Calculated properties

crystal; case; method; remark; result
ZrS₂-supported ZrSSe layer (S-Zr-Se bottom to top) under the AbC AcB → AbC BaC sliding transition; sites labeled bottom to top, uppercase for anions and lowercase for cations, strained to the same lattice parameter; optB86b-vdW; "not checked against measurements; sensitive to the choice of valence shells"; "layer–layer binding energy per unit area, AbC BaC stacked 20.75 meV/Å²; interlayer sliding barrier, starting from the AbC BaC stacking 12.33 meV per unit cell; sliding barrier per unit area out of AbC BaC stacking 1.051 meV/Å²; interlayer sliding barrier, starting from the AbC AcB stacking 11.25 meV per unit cell; τ_max for interlayer sliding out of AbC BaC stacking 244 MPa"
4-layer InSe slab stacked AbbA BaaB AccA CaaC from bottom to top; stacking written from the bottom layer up, anion sites capitalized; optB86b-vdW; "not checked against measurements; sensitive to the choice of valence shells"; per-interface interlayer cohesive energy 18.61 meV/Å²
5-layer stack of WS₂ in AbA BcB AbA BcB CaC stacking; stacking written from the bottom layer up, anion sites capitalized; optB86b-vdW; "not checked against measurements; this method probably binds layers somewhat too strongly"; per-interface interlayer cohesive energy 25.10 meV/Å²
AbC AbC → AbC BcA sliding path of parallel bilayer CdI₂; stacking written from the bottom layer up, anion sites capitalized; r²SCAN+rVV10; not checked against measurements; "interlayer binding energy for AbC AbC stacking 11.68 meV/Å²; sliding barrier starting from the AbC AbC stacking configuration 16.31 meV per unit cell; energy barrier per unit area for interlayer sliding away from AbC AbC stacking 1.049 meV/Å²; barrier for layer sliding away from the AbC BcA registry 14.75 meV per unit cell; peak interlayer shear stress out of AbC AbC stacking 208 MPa"
vertical heterostructure of one SnS₂ monolayer on one polar α-In₂Se₃-type In₂Te₃ monolayer; 2×2 on √3×√3 R30°, polar layer lattice-matched by strain and polarized toward SnS₂, contact on its tetrahedral side; optB86b-vdW; "not checked against measurements; rough, as the gap is nearly or fully closed; sensitive to the choice of valence shells"; "binding energy per area between adjacent layers 17.18 meV/Å²; perpendicular distance between facing atomic planes of neighbouring layers 3.420 Å"